Simulation summary

compound  space group  case  method  formation energy [eV/atom]  measured
PdSb6P  R-3m  -  LDA  0.0  -
Na5H(OH)4  C2  -  r2SCAN  -1.3  -
antimony trisulfide (Sb2S3)  R-3m  -  r2SCAN+D4  -0.2  Sb2S3 (amorphous): formation enthalpy -35.2 kcal/mol, or -0.305 eV/atom (298 K, orange form)
sodium tetrachloropalladate (Na2PdCl4)  I4/m  non-spin-polarized  r2SCAN  -1.5  -
CdIBr  Pmn21  -  HSE06+D3  -0.8  -
Re8RuAl2Si3  P4/mmm  -  r2SCAN  -0.3  -
LiLa2Cu2  P4/mbm  -  PBEsol  -0.1  -
calcium oxide (CaO)  P63/mmc  -  r2SCAN  -3.1  CaO (cubic, Fm-3m): formation enthalpy -634.9 kJ/mol (298 K)
ThPtPo  P4/nmm  -  r2SCAN  -1.1  -
Rb4K6Tl5Cl15  C2/m  -  r2SCAN+rVV10  -1.9  -
alpha-NaFeO2-type SrHfN2  R-3m  -  r2SCAN+rVV10  -1.7  -
YFe2Al10  Cmcm  -  PBEsol  -0.4  -
NaMgBi  P-62m  -  r2SCAN  -0.5  -
Li2LaAsI2  I4/mmm  -  r2SCAN+rVV10  -1.4  -
ThAuBi  P-6m2  -  r2SCAN+rVV10  -0.5  -
ScAl3C3  R-3m  -  r2SCAN+rVV10  -0.5  -